{"formula": "[Zn(C6H5O7)(H2O)3]⁻ in aqueous solution", "case": "octahedral, singlet, ligand bound by 1 alcohol OH and 2 carboxyl O, protonated at coordinated alcohol O; ligand, in any protonation state: citrate", "xc": "ωB97M-V/SMD//B3LYP-D4 with no outer waters", "energy of the highest occupied molecular orbital [eV]": -9.564, "lowest unoccupied MO energy (orbital may be spatially diffuse) [eV]": 0.478, "solvation energy from a continuum solvent model [kJ/mol]": -486.9, "dipole moment about the center of mass [D]": 26.85}
{"formula": "gaseous MoCl(CO)2⁺", "case": "cation of: dicarbonylchloromolybdenum", "xc": "ωB97M-V//ωB97X-D3(BJ)", "remark": "a ground state's spin is unsure", "spin multiplicity of the ground state": 3}